First-principles data

| compound | space group | case | functional | remark | result |
|---|---|---|---|---|---|
| α-cristobalite SiO2(101) with an F coverage of 4.9 nm⁻² | - | ligand transfer F* + PCl3 → Cl* + PFCl2, which hands Cl to a top Si atom (originally bonded to 3 O and 1 F), cell area 1.63 nm² | r²SCAN+rVV10 | - | length of the new Cl-Si bond in the product 2.01 Å |
| MoO2I2* → MoO2I* + I* on Mo(321) precovered with 5.4 Si/nm² | - | A = 1.11 nm² | harmonic transition-state theory on optB88-vdW//rev-vdW-DF2 | the same calculation in rev-vdW-DF2 missed its lab check on clean surfaces' barriers; may be too fast, as any rise to the separated fragments isn't counted | log10 of the reaction probability per collision from the gas (300 °C) 0.0 |
| otherwise clean GaP(110) | - | reaction PH3(g) + Cl* → PH2* + HCl(g) (exchange with a surface group; the molecule's H atom bonds to the surface group's Cl atom, and the rest of the molecule stays on the surface) at a surface Ga atom, a neighbouring P bears H, 1.25 nm² cell | r²SCAN+rVV10 | the saddle may be that of another motion; so low a frequency is only rough | lower bound on the transition state's imaginary frequency 41 cm-1 |
| 2H-aluminum nitride | - | gallium substituting for aluminum next to oxygen substituting for nitrogen, charge 0, spin 1/2, about Cs symmetry, nucleus: Al with 4 N at 1.87 to 1.90 Å, 3.09 Å from the atom with the most spin, mean of 2 alike | r²SCAN on HSE06 geometries | this charge is never the stable one; the isotropic part lacks core polarization | isotropic ²⁷Al hyperfine coupling a 19.4 MHz; axial ²⁷Al hyperfine coupling b (A∥ = a + 2b) 1.04 MHz |
| an extra Ti atom in hydrogenated amorphous silicon carbonitride (SiCN:H) with 39% H | - | charge +2, Fermi level at mid-gap, mean over cells' lowest sites | r²SCAN+rVV10 on r²SCAN geometries | not checked against measurements; the glass is a bond-switching model; the glass settled further in some cells | solution energy (against bulk Ti) 1.92 eV; solution energy (against a free Ti atom) -2.95 eV |
| Sb2/4H-SiC(0001):H (one H on each top-layer Si) | - | most favorable adsorption geometry found, cluster unreacted with the surface | rev-vdW-DF2 | the same calculation in r2SCAN+rVV10 missed its lab check | binding energy per atom against free atoms (positive if bound) 1.78 eV |
| clean (110) face of InP | - | reaction GaCl3(g) → GaCl2* + Cl* (dissociative adsorption; GaCl2 goes to the P atom and Cl to the In atom) at two top atoms that face each other across a trough (bare In and bare P), surface supercell of 1.47 nm² | r²SCAN+rVV10 | - | zero-point correction to the adsorption energy before reaction 0.03 eV |
| Ru(MeCp)2 adsorbed on Ru(0001) precovered with 10.1 H per nm² | - | A = 1.59 nm² | RPBE//rev-vdW-DF2 | the same calculation in rev-vdW-DF2 missed its lab check on clean surfaces; the search may have missed a lower arrangement of the layer | adsorption energy (negative if bound) 0.71 eV; change in adsorption energy from the clean surface (positive if weaker) 0.22 eV |
| Ca-Ge co-doped wurtzite GaN with 12.5% Ca and 12.5% Ge on the cation sites | - | no applied stress, one SQS realization with cell contents Ga36Ca6Ge6N48 | r²SCAN+rVV10 | the same calculation in HSE06 missed its lab check | computed band gap (counting any defect levels) 1.33 eV |
| shorted FeCAP made of (001)-oriented Pca21 HfO2 and (111)-oriented, titanium-terminated TiN electrodes | - | 8 cation planes thick, rock-salt TiN strained to fit the film, abrupt single-domain model, polarization counted from cubic fluorite, with 1 O removed for each outermost cation at its top interface, polarized toward the top interface | r²SCAN+rVV10 | the same calculation in HSE06 missed its lab check; electrons in the film probably pin an interface's barrier | electron barrier (interface that the polarization points away from) 1.04 eV; electron barrier (interface that the polarization points toward) 0.31 eV; hole barrier (interface that the polarization points away from) 3.88 eV; hole barrier (interface that the polarization points toward) 4.62 eV |
| SiMe2(NMe2)2 adsorbed on fluorinated anatase TiO2(101), with 5.2 terminal F and 5.2 bridging F per nm² | - | coverage 0.86 per nm², intact | r²SCAN+rVV10 | the gap nearly closes, so it's sensitive to the cell and method | deformation energy of the surface 0.32 eV; deformation energy of the adsorbate 0.17 eV; interaction energy of the deformed adsorbate and surface -1.53 eV; nonlocal dispersion term of the adsorption energy -0.45 eV |
| Ga-Lu co-doped wurtzite AlN with 8.33% Ga and 8.33% Lu on the cation sites | - | 0 GPa, one Al40Ga4Lu4N48 quasirandom supercell, spatially uniform +P to −P switching through P6_3/mmc | HSE06 on r²SCAN+rVV10 geometries | - | computed band gap (at the transition state) 4.01 eV |
| tetragonal strontium titanate | No. 140 | gold substituting for titanium, charge 0, spin 1/2, about C1 symmetry, nucleus: Ti with 6 O at 1.83 to 2.02 Å, 3.95 Å from the atom with the most spin | HSE06 | hardly checked against measurements for such a metal; this charge is never the stable one; some of the distortion may be the host's own | isotropic ⁴⁷Ti hyperfine coupling a -12.6 MHz; axial ⁴⁷Ti hyperfine coupling b (A∥ = a + 2b) -2.23 MHz |
| interstitial B at the coincidence interface of tetragonal MoSi2(110) with bcc Ta(110) | - | one impurity atom per 1.06 nm², near-coincidence match of 3:7 surface cells, in-plane rotation 24.7°, misfit accommodated by straining the tantalum 1.4% and -3.1% | PBEsol | the same calculation in r2SCAN missed its lab check; an idealized interface, with no sites tried inside the Ta; the conductor would break within itself first | Rice-Wang change in the work of separation per solute atom (negative if embrittling) (solute on the Ta fracture surface) 0.10 eV |
| near-interface oxygen interstitial in a-HfO2/ML-MoS2 | - | interface 1, depth 5.5 Å into a-HfO2, CN(Hf) = 1 and CN(O) = 1 for charge +1, CN(Hf) = 3 for charge -2 | TASK | one site in one model; shallow levels aren't counted; includes a wider rearrangement of the stack; the defect moves or rebonds away from this site; its depth differs with its charge | stable charge with the Fermi level at the VBM of monolayer MoS2 0.00 e; stable charge with the Fermi level at the CBM of monolayer MoS2 -2 e |
| indium gallium oxide (amorphous, 1 In per 2 Ga) | - | H atom (of a hydroxyl; nearest O at 0.999 and 1.55 Å; its O has Ga at 1.86 Å (which has 4 O), Ga at 1.90 Å (4 O)) at interstitial H (charge -1; as a hydroxyl; nearest metals Ga at 2.4 Å, Ga at 2.5 Å, Ga at 2.5 Å, In at 2.9 Å and Ga at 3.2 Å) | r²SCAN | such values missed their lab check, which had only other elements; a learned potential made the glass; metals trap two of the electrons, and in HSE06 such forms are almost never as stable as charge +1 | quadrupole coupling C_Q of ²H 0.192 MHz; field-gradient asymmetry η 0.05 |
| CH3CH2OH* → CH3CH2O* + H* on Ir(111) precovered with 7.8 Cl/nm² | - | A = 1.03 nm² | harmonic transition-state theory on rev-vdW-DF2 | this method missed its lab check on clean surfaces' barriers; the layer rearranges into a higher form than its reference, and a lower one may exist; the search may have missed a lower arrangement of the layer | log10 of the forward rate constant in s⁻¹ (200 °C) -0.3; log10 of the forward rate constant in s⁻¹ (300 °C) 2.0; log10 of the forward rate constant in s⁻¹ (400 °C) 3.6; log10 of the backward rate constant in s⁻¹ (300 °C, per site at unit coverages) 9.7; log10 of the reaction probability per collision from the gas (300 °C, if the layer doesn't block it) -9.7 |
| a-SnO2 | - | reaction Sn-O + CH3OH → Sn-OCH3 + H-O of one molecule with one Sn-O bond, single typical site: bond length 2.11 Å, Sn under attack with 6 O neighbors, departing O with 3 Sn neighbors and angles to the bond of 104° and 104° | rev-vdW-DF2 on r²SCAN+rVV10 geometries | the same calculation in r2SCAN+rVV10 missed its lab check on reaction energies; a learned potential made the glass; other bonds change too; the search is unsure in glasses with a metal; the molecule falls apart with no barrier; includes a lasting rearrangement of the glass | reaction energy (from the free gas and the empty glass, negative if favourable) 3.85 eV |
| bare amorphous Al2O3 | - | Cl atom (bonded to Al, and to Al of the surface; Cl-Al 2.28 Å, Cl-surface Al 2.29 Å) of intact adsorbed AlCl3, coverage 0.90 per nm² | HSE06 ΔSCF on r²SCAN+rVV10 geometries | its lab check passed, but had no case like this; one small patch, and a learned potential made the glass; partly dissociated, with a bond stretched by over 18%; a bond of the surface opens | core-level Cl 2p3/2 binding energy (from the vacuum level of the adsorbate-free surface, calibrated to one measured line) 205.97 eV |
| β-Si3N4(0001) surface with 6.0 NH2 and 6.0 NH groups per nm² | - | C atom (in a molecule with no bond to the surface; bonded to 3 H and C; one of 2 alike) of intact adsorbed Hf(MeCp)2Me(OMe), surface coverage 0.67 nm⁻² | HSE06 ΔSCF on r²SCAN+rVV10 geometries | not checked against measurements | core-level C 1s binding-energy shift (relative to C bonded to 3 H and C in gaseous Hf(MeCp)2Me(OMe)) -1.33 eV |
| gas-phase protolysis SiH(N(CH3)2)3 + HCl → SiHCl(N(CH3)2)2 + HN(CH3)2 | - | - | transition-state theory with Eckart tunneling on ωB97M-V//ωB97X-D3(BJ) | this method missed its lab check on rates; overstated, as the saddle lies below the reactants | log10 of the reaction probability per collision (100 °C, high-pressure limit) -5.9; log10 of the reaction probability per collision (200 °C, high-pressure limit) -5.7; log10 of the reaction probability per collision (300 °C, high-pressure limit) -5.5; log10 of the reaction probability per collision (400 °C, high-pressure limit) -5.4 |
| gas-phase protolysis SiH(N(CH3)2)3 + HBr → SiHBr(N(CH3)2)2 + HN(CH3)2 | - | - | transition-state theory with Eckart tunneling on PW6B95-D3(BJ)//ωB97X-D3(BJ) | the same calculation in ωB97M-V missed its lab check on rates; overstated, as the saddle lies below the reactants | log10 of the rate constant in cm³ molecule⁻¹ s⁻¹ (100 °C, high-pressure limit) -11.5; log10 of the rate constant in cm³ molecule⁻¹ s⁻¹ (200 °C, high-pressure limit) -12.0; log10 of the rate constant in cm³ molecule⁻¹ s⁻¹ (300 °C, high-pressure limit) -12.4; log10 of the rate constant in cm³ molecule⁻¹ s⁻¹ (400 °C, high-pressure limit) -12.6 |
| amorphous In-Zn oxide (In:Zn = 5:1) | - | O atom (bonded to 3 In at 2.08 to 2.10 Å) (the lower in coupling of 2 such), defect-free, quenched sample 3 | r²SCAN | such values missed their lab check; a learned potential made the glass; the sign means little, as η is near 1 | quadrupole coupling C_Q of ¹⁷O -5.26 MHz; field-gradient asymmetry η 0.97 |
| bare a-HfO2 surface | - | S atom (in C2H5S; bonded to C, and to Hf of the surface) of reacted EtSH (split into C2H5S (on Hf) and H (on O)), surface coverage 0.84 nm⁻² | HSE06 ΔSCF on r²SCAN+rVV10 geometries | not checked against measurements; one small patch, and a learned potential made the glass; other products may be lower | core-level S 2p3/2 binding-energy shift (relative to S bonded to H and C in gaseous EtSH) -2.74 eV |